aminated (001)-oriented monoclinic HfO<sub>2</sub> with surface densities of 3.8 nm⁻² for bridging NH<sub>2</sub> and 3.8 nm⁻² for bridging OH, surface Hf atom (bonded to 6 O, and to O of the adsorbate; 1.6 Å below the adsorbate-free surface's top heavy atom) beside reacted CoCp(CO)2 (turned into C7H7CoNO2 (with NH2 from the slab, on Hf)), adsorbed at a surface density of 0.95 × 10¹⁴ per cm² / r2SCAN ΔSCF on r2SCAN+rVV10 geometries (remark: its lab check passed, but had no case like this; the surface is metastable, as it has a lower form; other products may be lower; less sure, as electrons probably drifted into a level that the hole pulls down; less sure for a transition metal in a compound) / hafnium 4f7/2 core-electron binding energy shift (ΔCEBE) from the same level in the substrate 0.02 eV / Hf 4f7/2 final-state shift vs. the substrate line 0.05 eV